DFT results

RbZn2Al2 (I4/mmm) by PBEsol (remark: without LO-TO splitting) -> maximum zone-center phonon frequency (no LO-TO splitting) 254 cm-1
HgS2Sn (P-4m2) by LDA (remark: without LO-TO splitting) -> maximum zone-center phonon frequency (no LO-TO splitting) 240 cm-1
BrCdCsI2 (Pmmm), +2.4% uniaxial strain along [010] by PBEsol (remark: without LO-TO splitting) -> maximum zone-center phonon frequency (no LO-TO splitting) 131 cm-1
AlC2ScZn (P-4m2) by MACE-MPA-0 (machine-learned potential) (remark: without LO-TO splitting) -> maximum zone-center phonon frequency (no LO-TO splitting) 576 cm-1
AlCoTa (Cmmm) by MACE-MPA-0 (machine-learned potential) (remark: without LO-TO splitting) -> maximum zone-center phonon frequency (no LO-TO splitting) 335 cm-1
NbSe2 (niobium(IV) selenide), two-dimensional (2D) nanosheet, +0.5% uniaxial strain in its plane, at right angles to a shortest lattice vector by GFN1-xTB (tight binding) (remark: without LO-TO splitting) -> maximum zone-center phonon frequency (no LO-TO splitting) 267 cm-1
trigonal elemental selenium, -0.8% biaxial strain in the (0001) plane by optB88-vdW (remark: without LO-TO splitting) -> maximum zone-center phonon frequency (no LO-TO splitting) 195 cm-1; vs measured: unstrained Se (trigonal selenium, P3121): highest zone-centre phonon 237 cm⁻¹ (single crystal, A1, Raman)
ordered Zr0.5Ti0.5S2 (P-3m1), -1.2% biaxial strain in the (0001) plane by MACE-MPA-0+D3(BJ) (machine-learned potential) (remark: without LO-TO splitting) -> maximum zone-center phonon frequency (no LO-TO splitting) 354 cm-1
HgMgTe3Zn (P3m1) by PET-OMAD-S (machine-learned potential) (remark: without LO-TO splitting) -> maximum zone-center phonon frequency (no LO-TO splitting) 260 cm-1
CdCl2 (cadmium dichloride) (R-3m), +1.5% uniaxial strain along [1-100] by PET-OMat-S+D3(BJ) (machine-learned potential) (remark: without LO-TO splitting) -> maximum zone-center phonon frequency (no LO-TO splitting) 221 cm-1
CdInO4Sc (R3m) by SevenNet-l3i5+D3(BJ) (machine-learned potential) (remark: without LO-TO splitting) -> maximum zone-center phonon frequency (no LO-TO splitting) 577 cm-1
Mo2SSe2Te (P3m1), +0.5% biaxial strain in the (0001) plane by MACE-MPA-0+D3(BJ) (machine-learned potential) (remark: without LO-TO splitting) -> maximum zone-center phonon frequency (no LO-TO splitting) 387 cm-1
AsClGa2 (Pmn21), +2% biaxial strain in the (001) plane by PBEsol (remark: without LO-TO splitting) -> maximum zone-center phonon frequency (no LO-TO splitting) 287 cm-1
CdHg3S3Te (Pmm2) by PET-OMat-S (machine-learned potential) (remark: without LO-TO splitting) -> maximum zone-center phonon frequency (no LO-TO splitting) 186 cm-1
Pb2ZrTiO6 (lead zirconate titanate 50/50) (P4mm) by LDA (remark: without LO-TO splitting) -> maximum zone-center phonon frequency (no LO-TO splitting) 794 cm-1
CdSSeZn (P3m1), -2.4% uniaxial strain along [0001] by PBEsol (remark: without LO-TO splitting) -> maximum zone-center phonon frequency (no LO-TO splitting) 286 cm-1
AsCa2Rb2Sb (P4mm), +1.5% biaxial strain in the (001) plane by MACE-MPA-0 (machine-learned potential) (remark: without LO-TO splitting) -> maximum zone-center phonon frequency (no LO-TO splitting) 184 cm-1
FePt3B4 (Pm) by PET-OMat-S (machine-learned potential) (remark: without LO-TO splitting) -> maximum zone-center phonon frequency (no LO-TO splitting) 784 cm-1
N7Sc4Y3 (R-3m), R-3m order with 43% unlike pairs by PET-MAD-S 1.6 (machine-learned potential) (remark: without LO-TO splitting) -> maximum zone-center phonon frequency (no LO-TO splitting) 615 cm-1
CuPt-ordered InP0.5As0.5, +1% uniaxial strain along [0001], other dimensions held by r²SCAN (remark: without LO-TO splitting) -> maximum zone-center phonon frequency (no LO-TO splitting) 299 cm-1
CaTa2O6 (calcium metatantalate) (P42/mnm) by SevenNet-0 (machine-learned potential) (remark: without LO-TO splitting) -> maximum zone-center phonon frequency (no LO-TO splitting) 846 cm-1
rock-salt YSe (Fm-3m), +2.4% biaxial strain in the (001) plane by PBEsol (remark: without LO-TO splitting) -> maximum zone-center phonon frequency (no LO-TO splitting) 221 cm-1
Pb3Ge5 (Pm) by PET-OMAD-S (machine-learned potential) (remark: without LO-TO splitting) -> maximum zone-center phonon frequency (no LO-TO splitting) 251 cm-1
ordered Al0.75In0.25 (Pm-3m) by r²SCAN (remark: without LO-TO splitting) -> maximum zone-center phonon frequency (no LO-TO splitting) 260 cm-1
Al2O6Te (P-421m) by MACE-MPA-0+D3(BJ) (machine-learned potential) (remark: without LO-TO splitting) -> maximum zone-center phonon frequency (no LO-TO splitting) 806 cm-1
ZnSnO2 (P4mm) by MACE-MPA-0+D3(BJ) (machine-learned potential) (remark: doubtful: it relaxed to a cell whose proportions differ from the given one's by over 8%; without LO-TO splitting) -> maximum zone-center phonon frequency (no LO-TO splitting) 532 cm-1
MoTe2 (molybdenum(IV) telluride), two-dimensional (2D) nanosheet, -1% biaxial strain in its plane by MACE-MPA-0 (machine-learned potential) (remark: without LO-TO splitting) -> maximum zone-center phonon frequency (no LO-TO splitting) 272 cm-1
ordered Hg0.5Zn0.5S (P3m1) by Stillinger-Weber (force field) (remark: without LO-TO splitting) -> maximum zone-center phonon frequency (no LO-TO splitting) 450 cm-1
As3Sb (Pm) by PBE+D3(BJ) (remark: without LO-TO splitting) -> maximum zone-center phonon frequency (no LO-TO splitting) 217 cm-1
GaAlAsSb (R3m), +2% biaxial strain in the (0001) plane, other dimensions held by PET-OMat-S (machine-learned potential) (remark: without LO-TO splitting) -> maximum zone-center phonon frequency (no LO-TO splitting) 336 cm-1
MoS5Ti (Pm) by PET-OMAD-S (machine-learned potential) (remark: without LO-TO splitting) -> maximum zone-center phonon frequency (no LO-TO splitting) 421 cm-1
ORuS (Pmn21) by SevenNet-l3i5 (machine-learned potential) (remark: without LO-TO splitting) -> maximum zone-center phonon frequency (no LO-TO splitting) 523 cm-1